B2 MgPd | DFT (PBE) | bulk modulus 96 GPa